{"compound": "adsorbed Ir cluster of size n = 2 on Al(111)", "system": "lowest-energy structure found, surface reactions included", "method": "r2SCAN+rVV10", "remark": "it reacts with the surface, and a lower structure may well be missing", "shortest intracluster Ir–Ir distance [Å]": 3.11, "cluster–support adhesion energy, E_adh (gas-phase cluster fixed in the adsorbed geometry as reference, positive for binding) [eV]": 16.00}